HSE06+SOC run on B2AsP (I-42d), holes finished: highest power factor over relaxation time (300 K) = 11 ×10¹⁰ W/(m K² s), highest power factor over relaxation time (600 K) = 36 ×10¹⁰ W/(m K² s), highest power factor over relaxation time (900 K) = 67 ×10¹⁰ W/(m K² s)
r2SCAN+U run on Cr1 Mn1 O12 P3 Ti1 (R3c), evaluated at temperature T = 300 K finished: cubic forces at classical thermal displacements percent of harmonic = 13, four phonon percent of heat carrying phonons scattering = 24, tunnelling percent of conductivity = 25
r2SCAN+rVV10 run on Po1 Rb2 Se4 (C2/m), evaluated at temperature T = 300 K finished: median free path (heat carriers) = 9.5 nm, median speed (heat carriers) = 1.3 km/s, median lifetime (heat carriers) = 6.9 ps
r2SCAN+U run on F6 Ti1 V1 (Fm-3m) finished: nearest neighbours (Ti–F) = 1.89 Å, nearest neighbours (V–F) = 2.03 Å
r2SCAN+SOC run on Be2 P4 Si1 Sn1 (I-4) finished: undoped conductivity over relaxation time (600 K) = 5.5e-05 ×10¹⁸ per Ω m s, undoped conductivity over relaxation time (900 K) = 0.0048 ×10¹⁸ per Ω m s
DFT-r2SCAN run on Ge3 Hf5 (P63/mcm) finished: compliances at 0 K (S11 + S12) = 2.84 1/TPa, compliances at 0 K (S13) = -0.60 1/TPa, compliances at 0 K (S33) = 3.91 1/TPa
DFT-r2SCAN run on chalcopyrite ZnSiN2 finished: mean on site force constant (Zn) = 169 N/m, mean on site force constant (Si) = 551 N/m, mean on site force constant (N) = 380 N/m
DFT-r2SCAN run on Bi2 Ca1 Hf1 O6 (R3) finished: electron Frohlich coupling = 2.56, electron polaron binding = 149 meV, electron polaron mass = 1.5 m_e, mean longitudinal polar phonon = 56 meV
r2SCAN+U run on FeGeMoO6 (P42nm), at 600 K finished: frequency below which heat is carried in 100 nm grains (50%) = 112 cm-1, frequency below which heat is carried in 100 nm grains (90%) = 278 cm-1
r2SCAN+rVV10 run on Be2 Cu1 Ga1 Te4 (I-42m) finished: highest mode slope = 9.3 cm-1/GPa, highest mode Gruneisen parameter = 1.18, least Gruneisen parameter of modes from 50 cm-1 = -0.6, bulk modulus = 60 GPa
DFT-r2SCAN run on Cd2 Ge1 P4 (Pnma), evaluated at temperature T = 600 K finished: cubic forces at classical thermal displacements percent of harmonic = 24, four phonon percent of heat carrying phonons scattering = 16, tunnelling percent of conductivity = 8
r2SCAN+rVV10 run on Au2 In1 Te3 (Cc) finished: mean on site force constant (Au) = 70 N/m, mean on site force constant (In) = 102 N/m, mean on site force constant (Te) = 119 N/m